formula, case, theory, remark, result
"m-Hf0.5Zr0.5O2 (011) slab in vacuum (P21/c, 8 cation layers)", "interleaved Hf and Zr planes, top and bottom surfaces each with 3 HF adsorbed per 38 Å² cell", r2SCAN+rVV10, not checked against measurements; sensitive to the arrangement of H; the k-mesh can miss a band edge, "electron affinity (E_vac − bulk EC), higher-E_vac face 3.60 eV; EA (bulk band edge, lower-vacuum-level surface) 3.54 eV"
free-standing (111) slab of polar orthorhombic (Pca21) ZrO2 with 5 cation layers, "polar axis [001], NH occupying surface O sites at a coverage of 2 per 46 Å² on each face", one-shot HSE06 on r2SCAN+rVV10 orbitals and geometries, not checked against measurements; sensitive to the arrangement of H; the k-mesh can miss a band edge, Eea relative to the bulk conduction-band edge (negatively polarised face) 1.83 eV